Computed values

LDA run on Ca₅Ga₂P₄ (space group Cmce), P = 8 GPa finished: near-Fermi-level density of states (DOS, window half-width ≈ 0.4 eV) = 0.212 states/eV per atom